Computed values

Q: What does r2SCAN give for V$_{6}$CrRu$_{5}$ intermetallic [Immm, orthorhombic]?
A: The stiffness coefficient c$_{11}$ is 375 GPa, the stiffness coefficient c$_{12}$ is 147 GPa, the stiffness coefficient c$_{13}$ is 156 GPa, the stiffness coefficient c$_{22}$ is 393 GPa, the stiffness coefficient c$_{23}$ is 141 GPa and the stiffness coefficient c$_{33}$ is 374 GPa.

Task: estimate the r2SCAN result for IrP$_{2}$O$_{7}$ [P$\bar{1}$, triclinic].
Answer: stiffness coefficient c$_{11}$ 159 GPa, stiffness coefficient c$_{12}$ 52.3 GPa, stiffness coefficient c$_{13}$ 62.6 GPa, stiffness coefficient c$_{22}$ 104 GPa, stiffness coefficient c$_{23}$ 70.4 GPa and stiffness coefficient c$_{33}$ 120 GPa

Task: estimate the r2SCAN result for CaMg5Cu2 [Immm].
Answer: stiffness coefficient c$_{44}$ 15.6 GPa, stiffness coefficient c$_{55}$ 34.6 GPa and stiffness coefficient c$_{66}$ 35.8 GPa

Task: estimate the r2SCAN result for Ca$_{3}$F$_{7}$ (calcium fluoride) [C2/m, monoclinic].
Answer: stiffness coefficient c$_{46}$ -6.6 GPa

Task: estimate the r2SCAN result for Ti2CuB2 [Cmmm].
Answer: stiffness coefficient c$_{11}$ 456 GPa, stiffness coefficient c$_{12}$ 77.2 GPa, stiffness coefficient c$_{13}$ 112 GPa, stiffness coefficient c$_{22}$ 323 GPa, stiffness coefficient c$_{23}$ 140 GPa and stiffness coefficient c$_{33}$ 336 GPa

Task: estimate the r2SCAN result for RuO(PO$_{4}$) [C2/c, monoclinic].
Answer: stiffness coefficient c$_{44}$ 49.6 GPa, stiffness coefficient c$_{55}$ 145 GPa, stiffness coefficient c$_{66}$ 58.5 GPa, stiffness coefficient c$_{15}$ 62.7 GPa, stiffness coefficient c$_{25}$ -4.4 GPa and stiffness coefficient c$_{35}$ -57.4 GPa

Q: What does r2SCAN give for PbMgF$_{6}$ (lead magnesium fluoride) [R$\bar{3}$, rhombohedral]?
A: The stiffness coefficient c$_{11}$ is 48.7 GPa, the stiffness coefficient c$_{12}$ is -9.4 GPa, the stiffness coefficient c$_{13}$ is 23.5 GPa, the stiffness coefficient c$_{33}$ is 78.2 GPa, the stiffness coefficient c$_{44}$ is 44.1 GPa and the stiffness coefficient c$_{14}$ is -20.0 GPa.

Task: estimate the r2SCAN result for Y$_{2}$Zn$_{5}$Ga$_{3}$ intermetallic [P$\bar{4}$m2, tetragonal].
Answer: stiffness coefficient c$_{11}$ 141 GPa, stiffness coefficient c$_{12}$ 41.8 GPa, stiffness coefficient c$_{13}$ 71.2 GPa, stiffness coefficient c$_{33}$ 125 GPa, stiffness coefficient c$_{44}$ 48.6 GPa and stiffness coefficient c$_{66}$ 44.6 GPa

Q: What does r2SCAN give for BaIr$_{2}$In$_{5}$ intermetallic [Immm, orthorhombic]?
A: The stiffness coefficient c$_{44}$ is 27.2 GPa, the stiffness coefficient c$_{55}$ is 28.7 GPa and the stiffness coefficient c$_{66}$ is 44.5 GPa.

Task: estimate the r2SCAN result for Ti$_{2}$CoRhAs$_{2}$ (titanium cobalt rhodium arsenide) [Pm, monoclinic].
Answer: stiffness coefficient c$_{11}$ 279 GPa, stiffness coefficient c$_{12}$ 123 GPa, stiffness coefficient c$_{13}$ 115 GPa, stiffness coefficient c$_{22}$ 275 GPa, stiffness coefficient c$_{23}$ 115 GPa and stiffness coefficient c$_{33}$ 290 GPa

Task: estimate the r2SCAN result for Er$_{2}$OS$_{2}$ [P2$_{1}$/c, monoclinic].
Answer: stiffness coefficient c$_{44}$ 55.3 GPa, stiffness coefficient c$_{55}$ 42.7 GPa, stiffness coefficient c$_{66}$ 62.8 GPa, stiffness coefficient c$_{15}$ -13.5 GPa, stiffness coefficient c$_{25}$ -2.0 GPa and stiffness coefficient c$_{35}$ -7.9 GPa

Task: estimate the r2SCAN result for ScTiCu$_{4}$Al$_{2}$ intermetallic [I4$_{1}$/amd, tetragonal].
Answer: stiffness coefficient c$_{11}$ 183 GPa, stiffness coefficient c$_{12}$ 108 GPa, stiffness coefficient c$_{13}$ 110 GPa, stiffness coefficient c$_{33}$ 179 GPa, stiffness coefficient c$_{44}$ 96.2 GPa and stiffness coefficient c$_{66}$ 97.4 GPa

Q: What does r2SCAN give for Sr$_{2}$PdPtN$_{2}$ (strontium palladium platinum nitride) [Pmmm, orthorhombic]?
A: The stiffness coefficient c$_{11}$ is 324 GPa, the stiffness coefficient c$_{12}$ is 68.9 GPa, the stiffness coefficient c$_{13}$ is 47.5 GPa, the stiffness coefficient c$_{22}$ is 224 GPa, the stiffness coefficient c$_{23}$ is 45.9 GPa and the stiffness coefficient c$_{33}$ is 118 GPa.

Task: estimate the r2SCAN result for Pd$_{4}$P (palladium phosphide) [I4$_{1}$/a, tetragonal].
Answer: stiffness coefficient c$_{11}$ 232 GPa, stiffness coefficient c$_{12}$ 111 GPa, stiffness coefficient c$_{13}$ 140 GPa, stiffness coefficient c$_{33}$ 242 GPa, stiffness coefficient c$_{44}$ 42.8 GPa and stiffness coefficient c$_{66}$ 21.7 GPa

Task: estimate the r2SCAN result for trirubidium hydrogen diselenate (Rb$_{3}$HSe$_{2}$O$_{8}$) [C2/c, monoclinic].
Answer: stiffness coefficient c$_{44}$ 14.5 GPa, stiffness coefficient c$_{55}$ 13.6 GPa, stiffness coefficient c$_{66}$ 10.4 GPa, stiffness coefficient c$_{15}$ 0.6 GPa, stiffness coefficient c$_{25}$ 5.4 GPa and stiffness coefficient c$_{35}$ -1.2 GPa

Q: What does r2SCAN give for BaCuSi$_{3}$ (barium copper silicide) [I4mm, tetragonal]?
A: The stiffness coefficient c$_{11}$ is 138 GPa, the stiffness coefficient c$_{12}$ is 51.5 GPa, the stiffness coefficient c$_{13}$ is 43.1 GPa, the stiffness coefficient c$_{33}$ is 100 GPa, the stiffness coefficient c$_{44}$ is 71.8 GPa and the stiffness coefficient c$_{66}$ is 50.3 GPa.

Task: estimate the r2SCAN result for Sr$_{2}$ZrF$_{8}$ (strontium zirconium fluoride) [C2/m, monoclinic].
Answer: stiffness coefficient c$_{44}$ 37.4 GPa, stiffness coefficient c$_{55}$ 37.4 GPa, stiffness coefficient c$_{66}$ 59.9 GPa, stiffness coefficient c$_{15}$ -27.2 GPa, stiffness coefficient c$_{25}$ 8.5 GPa and stiffness coefficient c$_{35}$ 3.9 GPa

Q: What does r2SCAN+rVV10 give for Mg6SnBi2 [Immm] (remark: elastically unstable)?
A: The stiffness coefficient c$_{44}$ is -4.6 GPa, the stiffness coefficient c$_{55}$ is -2.4 GPa and the stiffness coefficient c$_{66}$ is -2.8 GPa.

Task: estimate the r2SCAN result for ScAgZn$_{4}$ intermetallic [P6/mmm, hexagonal].
Answer: stiffness coefficient c$_{11}$ 176 GPa, stiffness coefficient c$_{12}$ 63.2 GPa, stiffness coefficient c$_{13}$ 56.9 GPa, stiffness coefficient c$_{33}$ 127 GPa and stiffness coefficient c$_{44}$ 31.0 GPa

Q: What does r2SCAN give for Y6P3TeSe2 [C2/m]?
A: The stiffness coefficient c$_{11}$ is 180 GPa, the stiffness coefficient c$_{12}$ is 27.9 GPa, the stiffness coefficient c$_{13}$ is 35.3 GPa, the stiffness coefficient c$_{22}$ is 153 GPa, the stiffness coefficient c$_{23}$ is 66.5 GPa and the stiffness coefficient c$_{33}$ is 143 GPa.

Q: What does r2SCAN give for Zr2RhPt [Amm2]?
A: The stiffness coefficient c$_{44}$ is 24.0 GPa, the stiffness coefficient c$_{55}$ is 56.3 GPa and the stiffness coefficient c$_{66}$ is 75.5 GPa.

Q: What does r2SCAN give for Li$_{2}$AuTl intermetallic [F$\bar{4}$3m, cubic]?
A: The stiffness coefficient c$_{11}$ is 58.6 GPa, the stiffness coefficient c$_{12}$ is 52.3 GPa and the stiffness coefficient c$_{44}$ is 32.3 GPa.

Task: estimate the r2SCAN+rVV10 result for C5H9Al3FN2O12P3 [P-1].
Answer: stiffness coefficient c$_{45}$ 0.8 GPa, stiffness coefficient c$_{46}$ -0.6 GPa and stiffness coefficient c$_{56}$ 4.6 GPa

Q: What does r2SCAN give for LaCo$_{2}$Sb$_{2}$ (lanthanum cobalt antimonide) [P4/nmm, tetragonal]?
A: The stiffness coefficient c$_{11}$ is 176 GPa, the stiffness coefficient c$_{12}$ is 61.7 GPa, the stiffness coefficient c$_{13}$ is 79.8 GPa, the stiffness coefficient c$_{33}$ is 171 GPa, the stiffness coefficient c$_{44}$ is 50.6 GPa and the stiffness coefficient c$_{66}$ is 45.9 GPa.